{"compound": "tetragonal hafnium zirconium oxide (Hf3ZrO8)", "space_group": "P-4m2", "system": "-1.6% biaxial strain in the (100) plane", "method": "PBE0@PBE", "computed min. direct gap [eV]": 7.003}
{"compound": "In2TeS", "space_group": "Fmmm", "system": "+2% biaxial strain in the (100) plane", "method": "DFT (PBE)", "strain energy [meV per atom]": 2.740, "⟨σ_∥⟩ (tension positive) [GPa]": 0.709}